Crystal  Symmetry  System  Theory  Remark  Result  lab value
Ba₂SeH₂(101̄1) surface  P3̄m1  slab thickness = 13.9 Å  r2SCAN  -  E_vac − E_CBM 0.54 eV  -
CaCu₂Al₂  I4/mmm  germanium dopant on an aluminum site (Ge_Al), substitution level 1/10  LDA  doubtful: it includes the strain energy of another functional's geometry  substitution energy -0.10 eV  -
CdRhF6  R-3  neutral Cd vacancy, 32-atom cell  HSE06  -  calculated widest gap in the density of states around EF 1.468 eV; calculated E_gap (HOMO-LUMO) 0.049 eV; total magnetic moment per cell 6 μ_B; maximum spin magnetic moment on a single atom 0.967 μ_B  -
Hf₂NbVN₄(010) surface  Cm  slab thickness = 6.2 Å  r2SCAN  -  nearest-neighbor distance averaged over all atoms 2.024 Å; slab thickness d between the centres of the outermost atoms 4.835 Å; shortest interatomic distance d_min 1.851 Å  -
Ta₈W  I4/mmm  neutral oxygen interstitial defect (Oᵢ), in the tungsten-rich limit, using a cell of 27 atoms  PBEsol  -  formation energy -2.90 eV  -
monoclinic wolframite-type CuWO4  P2/c  (001) surface, 10.0 Å film  HSE06  not the ground state  nearest-neighbor distance averaged over all atoms 1.820 Å; slab thickness d between the centres of the outermost atoms 9.323 Å; shortest interatomic distance d_min 1.730 Å  -
Ba₂VS₄(001) surface  I4/mmm  slab thickness = 15.6 Å  MACE-MPA-0 (machine-learned potential)  -  surface energy per unit area 0.28 J m-2  -
AuAg₅Zn₆  P1̄  neutral antisite gold on the silver sublattice (Au_Ag) (site 3 of 3), 24-atom supercell  r2SCAN  doubtful: the k-mesh, or the interpolation on it, may be too coarse  N(E) within ~0.4 eV of EF 0.225 states/eV per atom  -
CsK₂Cr₃Te₆  C2/m  -  HSE06  -  calculated energy gap 0.69 eV  -
Mg₄Ag₃(100) surface  I4/mmm  slab thickness = 6.6 Å  PBEsol  -  N(E) within ~0.2 eV of EF 0.284 states/eV per atom  -
LaAuOS  P2₁  nitrogen dopant on an oxygen site (N_O) (site 2 of 2), substitution level 1/8  PBEsol  -  substitution energy 4.98 eV  -
Pt₇Ag₆  R3̄m  -  PBEsol  doubtful  N(E) within ~0.4 eV of EF 0.481 states/eV per atom  -
Mg₂NF(110) surface  I4₁/amd  slab thickness = 8.9 Å  HSE06  -  E_vac − E_CBM 2.73 eV  -
rock-salt GaP  Fm-3m  (001) surface, 10.2 Å film  r2SCAN  -  vacuum work function 4.80 eV  GaP (F-43m): work function 4.8 eV
Ir₄Ni  I4/m  -  PBEsol  -  calculated energy gap 0.00 eV  -
InAlO₃  Pnma  -  PBEsol  -  calculated lowest direct bandgap 2.484 eV  -